antiparallel bilayer of CdI2-type ZnCl2 on H-MoTe2 sliding from AbA BaC to AbA CbA stacking, atomic planes listed from the bottom, A/B/C for anions, layers strained to share one in-plane unit cell
functional: LDA
remark: not checked against measurements
interlayer τ_max (sliding from AbA BaC): 332 MPa

2L MoS2 (R-type, AbA BcB → AbA CaC sliding), ε_xx = ε_yy = -2%, atomic planes listed from the bottom, A/B/C for anions and a/b/c for cations
functional: r2SCAN+rVV10
remark: not checked against measurements
maximum interlayer shear stress: 446 MPa
2D elastic stiffness constant C11 of the monolayer: 166.6 N/m
2D elastic stiffness constant C12 of the monolayer: 40.2 N/m

a bilayer of H-MoSTe (Te-Mo-S from the bottom) on WSe2 sliding from AbA BaB to AbA CbC stacking, sites lettered from the bottom, anions in capitals, strained to a common lattice
functional: LDA
remark: not checked against measurements
interlayer τ_max (sliding from AbA BaB): 1028 MPa

2L WS2 (R-type, AbA BcB → AbA CaC sliding), ε_xx = ε_yy = +2%, atomic planes listed from the bottom, A/B/C for anions and a/b/c for cations
functional: r2SCAN+rVV10
remark: not checked against measurements
maximum interlayer shear stress: 445 MPa
2D elastic stiffness constant C11 of the monolayer: 138.0 N/m
2D elastic stiffness constant C12 of the monolayer: 31.2 N/m

2L WSe2 (R-type, AbA BcB → AbA CaC sliding), ε_xx = ε_yy = +4%, atomic planes listed from the bottom, A/B/C for anions and a/b/c for cations
functional: r2SCAN+rVV10
remark: not checked against measurements
maximum interlayer shear stress: 426 MPa
2D elastic stiffness constant C11 of the monolayer: 99.5 N/m
2D elastic stiffness constant C12 of the monolayer: 20.7 N/m

2L MoSe2 (R-type, AbA BcB → AbA CaC sliding), ε_xx = ε_yy = +4%, atomic planes listed from the bottom, A/B/C for anions and a/b/c for cations
functional: r2SCAN+rVV10
remark: not checked against measurements
maximum interlayer shear stress: 452 MPa
2D elastic stiffness constant C11 of the monolayer: 90.9 N/m
2D elastic stiffness constant C12 of the monolayer: 22.0 N/m

stack of two antiparallel HfSe2 monolayers slipping from the AbC AcB to the AbC BaC stacking sequence, ε_xx = ε_yy = -4%, atomic planes listed from the bottom, A/B/C for anions and a/b/c for cations
functional: r2SCAN+rVV10
remark: not checked against measurements
maximum interlayer shear stress: 260 MPa
2D elastic stiffness constant C11 of the monolayer: 100.3 N/m
2D elastic stiffness constant C12 of the monolayer: 24.8 N/m

bilayer of PtSSe (S-Pt-Se from the bottom) on H-MoTe2 sliding from AbA BcA to AbA CaB stacking, atomic planes listed from the bottom, A/B/C for anions, layers strained to share one in-plane unit cell
functional: LDA
remark: not checked against measurements
peak interlayer shear stress (out of AbA BcA stacking): 1186 MPa

a parallel bilayer of SnSe2 on ZrSe2 sliding from AbC AbC to AbC BcA stacking, sites lettered from the bottom, anions in capitals, strained to a common lattice
functional: LDA
remark: not checked against measurements
peak interlayer shear stress (out of AbC AbC stacking): 526 MPa

PtSe2 on HfS2 (antiparallel heterobilayer, AbC AcB → AbC BaC sliding), atomic planes listed from the bottom, A/B/C for anions, layers strained to share one in-plane unit cell
functional: LDA
remark: not checked against measurements
peak interlayer shear stress (out of AbC AcB stacking): 434 MPa

PtSe2 on HfSe2 (antiparallel heterobilayer, AbC AcB → AbC BaC sliding), atomic planes listed from the bottom, A/B/C for anions, layers strained to share one in-plane unit cell
functional: LDA
remark: not checked against measurements
peak interlayer shear stress (out of AbC AcB stacking): 501 MPa

bilayer of WSSe (Se-W-S from the bottom) on WSSe (S-W-Se from the bottom) sliding from AbA BaB to AbA CbC stacking, site order: bottom to top, uppercase = anion
functional: r2SCAN+rVV10
remark: not checked against measurements
interlayer τ_max (sliding from AbA BaB): 612 MPa